Computed values

Formula & Case & Method & Remark & Result \\
\hline
an isolated pair of neutral O and Hg atoms & lowest electronic state found, relative to the separate atoms & scalar-relativistic PBE0 & not checked against measurements & interatomic potential energy U(r) at r = 1.1 Å 40.85 eV; interatomic potential energy U(r) at r = 1.2 Å 24.01 eV; interatomic potential energy U(r) at r = 1.3 Å 13.64 eV; interatomic potential energy U(r) at r = 1.4 Å 7.371 eV; interatomic potential energy U(r) at r = 1.5 Å 3.694 eV; interatomic potential energy U(r) at r = 1.6 Å 1.633 eV \\
an isolated pair of neutral Ne and Ta atoms & lowest electronic state found, relative to the separate atoms & scalar-relativistic CCSD(T) & not checked against measurements; lacks spin-orbit coupling, which matters here & interatomic potential energy U(r) at r = 2.4 Å 0.378 eV; interatomic potential energy U(r) at r = 2.6 Å 0.237 eV; interatomic potential energy U(r) at r = 2.8 Å 0.145 eV; interatomic potential energy U(r) at r = 3 Å 0.084 eV \\